Crystal  System  Method  Remark  Calculated energy gap change of the dopant-free host with an equal number of excess electrons in a homogeneous neutralizing background [eV]  Optical mass of the pristine host at the same free-electron density with compensating jellium [m_0]  Unscreened plasma frequency of the undoped host with the same number of electrons in a jellium background [eV]
3C-SiC (F-43m) at a substitutional Sb doping level of 4.5×10²⁰/cm³ (0.926% of C sites)  periodic dopants in the neutral charge state, lattice vectors of the r2SCAN-relaxed undoped host, spin-orbit effects omitted  LAK on r2SCAN geometries  the same calculation in HSE06 missed its lab check  -0.015  0.336  1.36
3C-SiC:Bi (F-43m, [Bi] = 1.5×10²¹ cm⁻³, 3.12% of Si sites)  periodic dopants in the neutral charge state, lattice vectors of the r2SCAN-relaxed undoped host, spin-orbit effects omitted  HSE06 on r2SCAN geometries  this method missed its lab check  -0.052  0.358  2.41